Simulation summary

Ni3Si on Si(111), with segregated P | r2SCAN with HSE06 band edges (remark: this method failed its lab check) | Schottky barrier Φn 0.46 eV | Schottky barrier Φp 0.66 eV
R-3m LaCuO2(01-12) on Pm-3m SrTiO3(100) | r2SCAN+rVV10 | ideal work of separation 1.74 J/m^2 | shortest interatomic distance across the interface 1.90 angstrom | interfacial dipole energy -1.02 eV